gaseous MoCl4(thf)2, name: tetrachlorobis(tetrahydrofuran)molybdenum by ωB97M-V//ωB97X-D3(BJ) (remark: the singlet is spin-contaminated, so the true gap is probably about twice this) -> electronic energy of the singlet relative to the triplet 0.29 eV